Simulation summary

According to DFT-PBEsol, Mn2B in I4/mcm (remark: doubtful: the average over energy may be far from the value at the Fermi level itself, and can even change the other way) has a density of states within about 0.4 eV of the Fermi energy of 0.973 states/eV per atom.
According to DFT-PBEsol, Fe4MnCoPt4Ni2 in P4mm (2/2 superlattice) has a density of states within about 0.4 eV of the Fermi energy of 0.979 states/eV per atom, a spin polarisation near the Fermi level of -39.30 % and a largest atomic spin magnetic moment of 3.321 μ_B.
At the GFN1-xTB (tight binding) level, ordered Nb2Se1.5S1.5 in P-1 (2/2 superlattice) (remark: doubtful: the cells may differ in a second way, such as a distortion that only some of them made, so their differences needn't come from the stated change) shows a density of states within about 0.4 eV of the Fermi energy of 1.030 states/eV per atom.
According to DFT (r2SCAN), WFePt2 in P4/mmm has a density of states within about 0.4 eV of the Fermi energy of 0.535 states/eV per atom, a spin polarisation near the Fermi level of -24.38 %, a modulus of rigidity (Hill average) of 130.3 GPa, a VRH Young's modulus of 333.7 GPa, a C11 of 534.6 GPa and a C12 of 66.53 GPa.
At the DFT (r2SCAN) level, CdZn2BiSb in P-3m1 (2/2 superlattice) shows a density of states within about 0.4 eV of the Fermi energy of 0.285 states/eV per atom.
According to DFT-PBEsol, D023 TiAl3 in I4/mmm has a density of states within about 0.4 eV of the Fermi energy of 0.361 states/eV per atom.
According to hybrid DFT (HSE06), Sc2Ru3Co in R-3m (remark: doubtful: the cells may be in different spin or electronic states, so their differences needn't come from the stated change) has a density of states within about 0.4 eV of the Fermi energy of 0.466 states/eV per atom, a spin polarisation near the Fermi level of -21.16 % and a largest atomic spin magnetic moment of 1.925 μ_B.
At the TM level, VCrPt2 in P4/mmm (1/1 superlattice) shows a density of states within about 0.4 eV of the Fermi energy of 0.907 states/eV per atom, a spin polarisation near the Fermi level of 16.81 % and a largest atomic spin magnetic moment of 0.858 μ_B.
According to HSE03, Ta2RhCu5 in Amm2 has a density of states within about 0.4 eV of the Fermi energy of 0.592 states/eV per atom.
According to DFT-PBEsol, MnNbCo4 in F-43m (1/1 superlattice) has a density of states within about 0.4 eV of the Fermi energy of 1.193 states/eV per atom, a spin polarisation near the Fermi level of -41.23 % and a largest atomic spin magnetic moment of 3.123 μ_B.
At the DFT-PBEsol level, Ti2As in I4/mmm shows a density of states within about 0.4 eV of the Fermi energy of 0.732 states/eV per atom.
At the rSCAN level, InGaNAs in P3m1 shows a density of states within about 0.4 eV of the Fermi energy of 0.079 states/eV per atom.